Relaxed structures from a DFT study of interstitial O at the Ga core of the 90° Shockley partial in GaAs (F-43m)

They can include metastable forms and reference structures, such as a clean host or a free molecule. Learned potentials proposed many of the starting structures, and made any amorphous part.

The defect in the dipole's cell (As288Ga288O), relaxed in r2SCAN:
577
Lattice="19.6274 -19.6999 0.0151 21.968 19.6999 -0.0305 0 0 16.0337" pbc="T T T"
Ga 22.713 -15.993 0.011
As 15.677 -13.528 0.009
As 22.618 -13.538 0.007
Ga 17.999 -12.707 0.011
As 10.979 -10.242 0.018
As 17.968 -10.247 0.008
Ga 20.289 -9.433 0.006
As 20.325 -6.974 0.006
As 27.201 -6.998 -0.001
Ga 22.642 -6.154 0.003
Ga 29.503 -6.207 0.019
Ga 8.594 -6.106 0.009
Ga 15.705 -6.137 0.002
As 15.839 -3.682 -0.002
As 22.768 -3.693 0.001
As 29.559 -3.749 0.012
As 8.501 -3.649 0.003
Ga 3.802 -2.866 0.008
Ga 18.199 -2.868 0.004
Ga 25.087 -2.865 -0.006
As 18.565 -0.426 0.014
Ga 1.071 0.416 0.026
Ga 7.919 0.425 0.025
Ga 20.878 0.423 -0.009
As 35.44 2.83 0.003
As 21.153 2.873 0
As 14.369 3.002 0
Ga 16.652 3.749 0.005
Ga 23.481 3.71 -0.004
Ga 37.751 3.715 -0.013
As 30.602 6.111 0.03
As 16.715 6.184 0.008
As 23.587 6.165 -0.001
Ga 19.007 6.99 -0.001
Ga 25.915 6.981 0.002
Ga 32.938 6.968 -0.003
As 12.133 9.406 -0.012
As 19.023 9.437 0.003
As 25.948 9.441 -0.002
Ga 14.429 10.201 0.027
Ga 21.319 10.264 -0.006
Ga 28.273 10.269 0.008
As 21.276 12.719 -0.011
As 28.245 12.733 -0.01
Ga 16.683 13.462 -0.009
Ga 23.578 13.543 -0.014
As 23.465 15.998 -0.025
Ga 18.841 16.799 -0.021
As 3.402 -0.42 0.091
Ga 30.587 3.625 0.085
As 14.4 12.64 0.069
Ga 31.867 -3.019 0.214
Ga 13.895 0.622 0.288
As 32.422 -0.629 0.721
Ga 11.66 0.604 1.37
As 34.713 -0.617 1.74
Ga 12.182 -6.05 1.948
As 12.25 -3.571 1.865
As 28.794 -0.477 1.948
Ga 24.341 0.426 1.934
As 10.98 2.931 1.913
Ga 8.704 7.008 1.95
As 16.974 -16.813 2.011
Ga 19.28 -15.982 2.015
As 19.166 -13.531 2.011
As 26.046 -13.507 1.988
Ga 14.469 -12.738 2.015
Ga 21.473 -12.713 2.009
As 14.465 -10.256 2.009
As 21.438 -10.259 2.007
As 28.305 -10.261 1.991
Ga 30.615 -9.514 2.002
Ga 9.817 -9.379 2.027
Ga 16.801 -9.43 2.014
Ga 23.741 -9.435 2.007
As 30.603 -7.086 2.008
As 16.842 -6.963 2.02
As 23.77 -6.983 2.005
As 9.828 -6.888 2.011
Ga 19.18 -6.152 2.013
Ga 26.075 -6.18 2.001
As 5.023 -3.662 2.021
As 19.313 -3.693 2.019
As 26.169 -3.722 1.998
Ga 35.099 -3.036 2.007
Ga 21.65 -2.858 2.003
Ga 28.47 -2.935 2.013
Ga 7.346 -2.782 2.05
Ga 14.695 -2.809 1.983
As 21.991 -0.411 1.988
Ga 17.517 0.411 2.035
Ga 39.253 0.433 1.973
As 4.236 2.874 1.994
As 17.726 2.869 2.009
As 24.645 2.874 1.988
Ga 34.151 3.58 2.007
Ga 20.028 3.699 2.006
Ga 27.014 3.674 1.998
Ga 6.492 3.752 1.963
Ga 13.221 3.822 1.977
As 27.092 6.143 2
As 34.099 6.081 1.993
As 13.274 6.239 2.006
As 20.132 6.154 2.004
Ga 15.579 6.983 2.013
Ga 22.439 6.989 2.003
Ga 29.438 6.951 2.04
As 15.581 9.418 2.027
As 22.473 9.447 2.001
As 29.463 9.438 2.012
Ga 17.87 10.239 2.008
Ga 24.787 10.275 2
As 17.828 12.686 2.007
As 24.759 12.736 1.993
Ga 20.111 13.522 1.995
Ga 27.078 13.576 1.997
As 19.997 15.976 1.982
Ga 22.276 16.816 1.978
As 21.933 19.272 1.988
Ga 32.887 -6.306 2.115
As 15.227 -0.4 2.069
Ga 4.645 0.425 2.053
As 31.708 2.774 2.137
As 32.849 -3.874 2.238
As 7.037 -0.327 2.172
Ga 31.035 0.398 2.454
As 11.78 -0.363 3.68
Ga 11.198 -2.751 3.922
As 38.05 -0.432 3.907
Ga 27.654 0.406 3.903
Ga 35.674 0.417 3.876
Ga 9.863 3.803 3.935
As 9.848 6.233 3.947
As 20.435 -16.821 4.015
Ga 22.729 -15.994 4.017
As 15.672 -13.539 4.014
As 22.617 -13.544 4.012
Ga 17.996 -12.715 4.013
Ga 24.909 -12.723 4.007
As 10.981 -10.255 4.024
As 17.97 -10.257 4.012
As 24.864 -10.277 4.008
Ga 27.16 -9.483 4.001
Ga 13.305 -9.383 4.007
Ga 20.29 -9.44 4.01
As 20.33 -6.984 4.01
As 27.158 -7.049 4.007
As 13.325 -6.896 3.988
Ga 29.466 -6.338 4.013
Ga 22.643 -6.156 4.007
Ga 15.683 -6.108 4.022
Ga 8.673 -5.993 4.022
As 29.459 -3.922 4.002
As 36.228 -3.771 4.03
As 22.766 -3.701 4.003
As 15.785 -3.642 4.034
As 8.699 -3.486 4.022
Ga 3.779 -2.874 4.012
Ga 25.08 -2.879 3.999
Ga 18.169 -2.848 4.02
As 3.435 -0.419 4.004
As 25.36 -0.425 3.973
Ga 1.116 0.423 3.987
Ga 20.888 0.421 4.023
As 28.154 2.83 4.025
As 14.294 2.868 3.963
As 21.164 2.873 4.005
As 35.408 2.86 3.994
As 7.58 2.996 3.989
Ga 16.588 3.682 4.006
Ga 23.494 3.705 3.996
Ga 37.746 3.704 3.976
As 16.685 6.137 4.014
As 23.6 6.166 4.001
Ga 12.138 7.015 4.007
Ga 18.983 6.96 4.007
Ga 25.929 6.992 4.001
Ga 32.94 6.952 4.007
As 12.128 9.442 4.012
As 19.011 9.413 4.007
As 25.971 9.461 4
Ga 14.437 10.191 4.039
Ga 21.307 10.251 4.005
Ga 28.301 10.307 4.008
As 21.268 12.706 3.999
As 28.305 12.792 3.996
Ga 16.683 13.479 4.018
Ga 23.569 13.534 3.994
As 23.45 15.988 3.983
Ga 18.84 16.817 3.977
As 18.541 -0.406 4.077
Ga 14.081 0.393 4.064
Ga 30.571 3.616 4.132
As 30.597 6.102 4.072
As 14.418 12.62 4.079
Ga 31.668 -3.046 4.243
Ga 8.081 0.604 4.269
As 31.156 -0.641 4.77
Ga 10.31 0.593 5.358
As 28.855 -0.624 5.763
As 34.769 -0.48 5.927
Ga 39.223 0.42 5.915
As 10.944 2.92 5.914
As 21.939 19.281 5.94
As 16.95 -16.823 6.012
Ga 19.263 -15.993 6.014
As 19.155 -13.538 6.019
As 26.043 -13.506 6.024
Ga 14.507 -12.698 6.019
Ga 21.464 -12.721 6.016
As 21.429 -10.266 6.017
As 28.308 -10.265 6.005
As 14.484 -10.231 6.007
Ga 30.609 -9.489 6.033
Ga 9.818 -9.386 6.028
Ga 16.817 -9.422 6.015
Ga 23.732 -9.446 6.01
As 30.601 -7.058 6.041
As 16.857 -6.964 6.011
As 23.755 -6.996 6.014
As 9.827 -6.895 6.025
Ga 19.191 -6.153 6.013
Ga 26.06 -6.209 6.014
Ga 12.176 -6.047 6.012
As 26.129 -3.761 6.013
As 4.993 -3.697 6.009
As 19.325 -3.698 6.008
As 12.23 -3.56 6.016
Ga 28.426 -3.029 5.987
Ga 21.66 -2.865 6.009
Ga 35.072 -2.945 6.018
Ga 7.3 -2.808 6.003
As 22.011 -0.419 6.012
Ga 4.46 0.416 6.041
Ga 24.323 0.439 5.995
As 4.231 2.879 6.011
As 17.708 2.865 6.014
As 24.629 2.884 6.008
Ga 13.238 3.709 5.977
Ga 20.023 3.688 6.006
Ga 26.982 3.702 6.001
Ga 34.23 3.695 6.037
Ga 6.498 3.754 6.016
As 20.127 6.147 6.01
As 13.258 6.158 5.994
As 27.081 6.163 6.013
As 34.152 6.158 6.01
Ga 8.709 6.996 5.969
Ga 15.556 6.955 6.02
Ga 22.437 6.977 6.005
Ga 29.423 6.978 6.047
As 15.572 9.397 6.04
As 22.469 9.435 6.006
As 29.457 9.455 6.021
Ga 17.866 10.217 6.012
Ga 24.783 10.259 6.004
As 17.833 12.663 6.01
As 24.747 12.717 5.997
Ga 20.109 13.526 6
Ga 27.063 13.549 5.994
As 19.994 15.984 5.986
Ga 22.275 16.823 5.983
Ga 32.895 -6.295 6.093
Ga 14.648 -2.78 6.061
As 6.743 -0.397 6.058
Ga 17.349 0.419 6.075
As 32.862 -3.86 6.173
As 14.96 -0.333 6.207
As 31.906 2.826 6.152
Ga 32.546 0.443 6.461
As 10.198 -0.377 7.687
Ga 10.811 -2.769 7.923
As 25.516 -0.422 7.939
Ga 27.905 0.419 7.898
Ga 35.922 0.392 7.882
Ga 9.879 3.763 7.935
As 20.417 -16.824 8.02
Ga 22.708 -15.991 8.018
As 15.677 -13.528 8.026
As 22.616 -13.536 8.019
Ga 17.999 -12.707 8.027
Ga 24.9 -12.681 8.013
As 10.98 -10.244 8.037
As 17.968 -10.247 8.025
As 24.876 -10.239 8.017
Ga 13.314 -9.41 8.015
Ga 20.288 -9.433 8.023
Ga 27.183 -9.448 8.011
As 20.325 -6.975 8.024
As 27.201 -6.998 8.02
As 13.356 -6.938 7.993
Ga 22.642 -6.153 8.02
Ga 29.502 -6.207 8.038
Ga 8.592 -6.112 8.03
Ga 15.707 -6.138 8.018
As 36.221 -3.797 8.004
As 8.496 -3.657 8.024
As 15.841 -3.684 8.013
As 22.768 -3.693 8.019
As 29.559 -3.748 8.03
Ga 3.791 -2.877 8.024
Ga 18.202 -2.868 8.017
Ga 25.087 -2.864 8.011
As 3.365 -0.432 8.035
As 18.58 -0.427 8.003
As 38.215 -0.437 7.961
Ga 1.048 0.414 8.009
Ga 7.888 0.406 8.04
Ga 20.888 0.424 7.993
As 35.44 2.829 8.019
As 7.629 2.883 7.999
As 21.156 2.873 8.012
As 28.189 2.859 7.983
As 14.373 2.997 8.009
Ga 16.653 3.75 8.018
Ga 23.482 3.71 8.01
Ga 37.751 3.714 8.002
As 30.602 6.11 8.047
As 9.842 6.197 7.968
As 16.714 6.185 8.024
As 23.587 6.164 8.014
Ga 12.141 6.971 7.997
Ga 19.007 6.99 8.016
Ga 25.915 6.979 8.018
Ga 32.938 6.967 8.016
As 12.132 9.403 8.007
As 19.021 9.436 8.02
As 25.947 9.439 8.014
Ga 14.427 10.2 8.044
Ga 21.317 10.262 8.01
Ga 28.272 10.265 8.025
As 21.272 12.715 8.006
As 28.242 12.728 8.009
Ga 16.682 13.461 8.007
Ga 23.573 13.538 8.002
As 23.455 15.991 7.99
Ga 18.841 16.798 7.994
Ga 30.587 3.625 8.102
As 14.4 12.639 8.086
Ga 31.867 -3.019 8.233
Ga 13.905 0.613 8.288
As 32.423 -0.629 8.741
Ga 11.678 0.591 9.372
As 34.716 -0.617 9.758
As 12.243 -3.559 9.873
As 10.994 2.913 9.91
As 16.973 -16.816 10.026
Ga 19.277 -15.984 10.029
As 19.165 -13.532 10.028
As 26.037 -13.509 10.002
Ga 14.47 -12.738 10.033
Ga 21.471 -12.714 10.024
As 14.466 -10.256 10.027
As 21.437 -10.26 10.024
As 28.305 -10.275 10.011
Ga 30.612 -9.518 10.021
Ga 9.816 -9.377 10.045
Ga 16.801 -9.429 10.032
Ga 23.739 -9.435 10.024
As 30.602 -7.089 10.026
As 16.842 -6.961 10.038
As 23.769 -6.983 10.023
As 9.826 -6.886 10.032
Ga 19.179 -6.15 10.03
Ga 26.074 -6.179 10.02
Ga 12.177 -6.04 9.959
As 4.998 -3.687 10.04
As 19.312 -3.69 10.035
As 26.167 -3.721 10.016
Ga 35.1 -3.037 10.024
Ga 21.649 -2.856 10.019
Ga 28.47 -2.934 10.031
Ga 14.697 -2.8 9.995
As 28.792 -0.476 9.967
As 15.294 -0.4 10.036
As 21.988 -0.409 10.002
Ga 4.507 0.414 10.014
Ga 17.565 0.417 10.028
Ga 24.339 0.427 9.95
Ga 39.257 0.43 9.986
As 4.215 2.874 10.005
As 17.736 2.875 10.021
As 24.645 2.875 10.005
Ga 34.152 3.579 10.024
Ga 20.034 3.702 10.02
Ga 27.014 3.674 10.015
Ga 6.475 3.751 9.97
Ga 13.234 3.811 9.992
As 27.092 6.143 10.017
As 34.1 6.08 10.011
As 13.275 6.23 10.022
As 20.135 6.156 10.02
Ga 8.704 6.989 9.973
Ga 15.578 6.981 10.03
Ga 22.44 6.987 10.019
As 15.58 9.416 10.043
As 22.47 9.443 10.018
As 29.463 9.438 10.03
Ga 17.868 10.238 10.025
Ga 24.783 10.268 10.017
As 17.826 12.685 10.023
As 24.748 12.725 10.01
Ga 20.11 13.521 10.012
Ga 27.064 13.558 10.017
As 19.994 15.975 9.998
Ga 22.273 16.815 9.994
As 21.939 19.272 9.996
Ga 32.886 -6.308 10.132
Ga 7.316 -2.81 10.063
As 6.83 -0.383 10.067
Ga 29.438 6.951 10.057
As 31.708 2.774 10.154
As 32.85 -3.876 10.256
Ga 31.034 0.398 10.472
As 11.977 -0.378 11.677
Ga 11.207 -2.709 11.936
As 38.061 -0.431 11.929
Ga 27.651 0.407 11.921
Ga 35.682 0.416 11.895
Ga 9.875 3.73 11.934
As 20.425 -16.826 12.033
Ga 22.716 -15.995 12.034
As 15.673 -13.54 12.031
As 22.612 -13.545 12.029
Ga 17.997 -12.716 12.03
Ga 24.904 -12.725 12.022
As 10.981 -10.253 12.041
As 17.97 -10.257 12.03
As 24.863 -10.278 12.024
Ga 27.16 -9.487 12.016
Ga 13.304 -9.377 12.022
Ga 20.289 -9.44 12.028
As 27.157 -7.052 12.023
As 20.328 -6.983 12.028
As 13.322 -6.889 12.001
Ga 29.465 -6.339 12.029
Ga 22.641 -6.154 12.025
Ga 15.68 -6.102 12.038
Ga 8.667 -5.968 12.035
As 29.459 -3.923 12.018
As 36.228 -3.772 12.048
As 22.764 -3.699 12.021
As 15.784 -3.635 12.049
As 8.704 -3.458 12.03
Ga 3.77 -2.879 12.035
Ga 25.077 -2.877 12.016
Ga 18.168 -2.843 12.035
As 3.41 -0.423 12.033
As 25.355 -0.423 11.992
Ga 1.1 0.417 12.013
Ga 20.89 0.422 12.042
As 28.152 2.831 12.042
As 14.32 2.87 11.98
As 21.166 2.874 12.022
As 35.41 2.859 12.012
As 7.559 3.008 12.003
Ga 16.604 3.693 12.023
Ga 23.494 3.705 12.014
Ga 37.748 3.702 11.994
As 16.693 6.144 12.031
As 9.842 6.179 11.965
As 23.601 6.167 12.018
Ga 12.128 6.995 12.021
Ga 18.989 6.964 12.024
Ga 25.929 6.992 12.019
Ga 32.94 6.954 12.024
As 12.122 9.426 12.028
As 19.012 9.415 12.024
As 25.971 9.461 12.017
Ga 21.308 10.251 12.022
Ga 28.301 10.309 12.025
As 21.265 12.705 12.016
As 28.305 12.793 12.013
Ga 16.681 13.476 12.036
Ga 23.565 13.531 12.012
As 23.442 15.984 12.002
Ga 18.841 16.816 11.996
As 18.545 -0.401 12.094
Ga 14.227 0.39 12.052
Ga 7.649 0.585 12.144
Ga 30.57 3.617 12.149
As 30.597 6.103 12.089
Ga 14.432 10.183 12.056
As 14.416 12.614 12.096
Ga 31.667 -3.047 12.259
O 9.304 -0.001 12.399
As 31.155 -0.641 12.787
Ga 10.649 0.527 13.483
As 28.854 -0.624 13.78
As 34.77 -0.481 13.944
Ga 39.232 0.42 13.944
As 10.957 2.926 13.944
As 16.951 -16.823 14.032
Ga 19.263 -15.995 14.036
As 19.156 -13.54 14.038
As 26.038 -13.504 14.042
Ga 14.507 -12.696 14.035
Ga 21.465 -12.723 14.036
As 21.429 -10.268 14.035
As 28.309 -10.275 14.018
As 14.484 -10.229 14.022
Ga 30.608 -9.493 14.047
Ga 9.817 -9.379 14.043
Ga 16.816 -9.419 14.032
Ga 23.731 -9.446 14.027
As 16.855 -6.96 14.027
As 23.755 -6.996 14.03
As 9.824 -6.886 14.035
Ga 26.059 -6.208 14.028
Ga 19.189 -6.15 14.03
Ga 12.174 -6.04 14.026
As 26.128 -3.761 14.028
As 4.998 -3.694 14.026
As 19.322 -3.695 14.026
As 12.232 -3.553 14.03
Ga 28.425 -3.029 14.003
Ga 21.657 -2.863 14.027
Ga 35.073 -2.946 14.034
Ga 7.308 -2.792 14.008
As 22.002 -0.417 14.037
Ga 24.316 0.439 14.016
As 4.216 2.877 14.029
As 17.712 2.868 14.034
As 24.628 2.885 14.027
Ga 13.251 3.71 13.991
Ga 20.026 3.69 14.025
Ga 26.981 3.702 14.019
Ga 6.482 3.757 14.038
As 20.129 6.149 14.028
As 13.264 6.158 14.008
As 27.081 6.163 14.031
As 34.153 6.158 14.027
Ga 8.71 6.982 13.979
Ga 15.56 6.957 14.036
Ga 22.439 6.978 14.022
As 22.47 9.436 14.023
As 29.458 9.457 14.038
Ga 17.867 10.219 14.029
Ga 24.783 10.26 14.02
As 17.834 12.664 14.027
As 24.747 12.718 14.014
Ga 20.11 13.527 14.018
Ga 27.062 13.552 14.009
As 19.995 15.985 14.005
Ga 22.276 16.824 14.005
As 21.952 19.283 13.982
As 30.6 -7.062 14.056
Ga 32.895 -6.297 14.109
Ga 14.651 -2.772 14.078
As 6.681 -0.399 14.14
Ga 4.409 0.413 14.094
Ga 17.367 0.421 14.106
Ga 34.231 3.695 14.054
Ga 29.422 6.98 14.065
As 15.574 9.398 14.056
As 32.863 -3.862 14.189
As 14.986 -0.328 14.241
As 31.907 2.826 14.168
Ga 32.546 0.443 14.476
As 10.223 -0.4 15.744
Ga 27.905 0.419 15.915
Ga 35.921 0.393 15.9
As 20.421 -16.824 16.043
Ga 24.902 -12.682 16.035
As 24.877 -10.239 16.033
Ga 13.314 -9.409 16.031
Ga 27.183 -9.448 16.021
As 13.355 -6.937 16.008
As 36.221 -3.796 16.021
Ga 10.825 -2.789 15.952
As 25.516 -0.423 15.956
As 38.213 -0.437 15.982
As 7.633 2.894 16.012
As 28.189 2.858 16
Ga 9.882 3.772 15.963
As 9.845 6.204 15.984
Ga 12.144 6.974 16.011
